{"compound": "LiRhAs (lithium rhodium arsenide)", "space_group": "P6₃/mmc", "method": "r²SCAN", "E_form [eV per atom]": -0.5}
{"compound": "Ba₃Hf₂O₇ (barium hafnium oxide)", "space_group": "I4/mmm", "method": "the Bethe-Salpeter equation (on r²SCAN's bands)", "S1 exciton binding energy (BSE) [eV]": 0.416, "energy of the lowest singlet exciton relative to the lowest triplet [meV]": 19.4}